formula  symmetry  system  method  remark  result
Cs2TiBr5I  I4mm  -1% biaxial strain in the (110) plane  PBEsol  doubtful  mean electronic relative permittivity 4.559; long-wavelength refractive index (mean over directions) 2.135
Ti2MoPt  P4/mmm, no. 123  -  HSE06  -  density of states within about 0.4 eV of the Fermi level 0.490 states/eV per atom; highest zone-centre vibration of the computed cell 328.5 cm⁻¹
Ba4Mg2BiAsSb2  Pm  -  PET-MAD-S 1.6 (machine-learned potential)  -  lowest optical phonon at the zone centre (negative if imaginary) 43.11 cm⁻¹
HfAu2Ga  P4/mmm, no. 123  -  r2SCAN+SOC  -  density of states within about 0.2 eV of the Fermi level 0.629 states/eV per atom; mean Fermi velocity 5.159 10⁵ m/s
Ti2NbAl2  Amm2, no. 38  -  r2SCAN+rVV10  -  volume 16.5 Å³ per atom
ZrPd2Mg  Fm-3m, no. 225  -  MS-B86bl  -  formation energy -0.74 eV per atom
MgHgZn2Te4  Cm  -  HSE06  -  theoretical band gap 1.44 eV
Ge2Bi2S5  P-3m1  -  HSE06  -  theoretical band gap 0.99 eV
Hg4Se2STe  Pm  on the lattice of Cd4Se2STe  PBEsol  -  mean distance to the nearest neighbour 2.595 Å; mean distance from the Hg site to its 4 nearest neighbours 2.654 Å
KNaHfF6  P312, no. 149  -  HSE06  -  formation energy -3.56 eV per atom
BaAg2  P6/mmm, no. 191  -  r²SCAN  -  lattice constant a 4.859 Å; lattice constant c 4.363 Å; density 6.572 g/cm³; mean distance to the nearest neighbour 3.055 Å; mean distance from Ag to its 3 nearest neighbours 2.805 Å
ZrNi6Al  P4/mmm, no. 123  -  MACE-MPA-0 (machine-learned potential)  -  volume 12.3 Å³ per atom
YZn3InO6  R3m, no. 160  -  PBEsol  -  elastic constant C13 80.16 GPa; elastic constant C33 185.2 GPa; elastic constant C44 36.05 GPa; Poisson's ratio (Hill average) 0.357; longitudinal speed of sound in a polycrystal 5.565 km/s; transverse speed of sound in a polycrystal 2.624 km/s
InGa2P3  P3m1, no. 156  +0.8% biaxial strain parallel to (0001)  r²SCAN  -  strain normal to the (0001) plane -0.383 %
La2AgIn3  P3m1  -  r2SCAN+SOC  -  formation energy -0.64 eV per atom
MgZn2WP4  I-42m, no. 121  -  r²SCAN  -  volume 21.4 Å³ per atom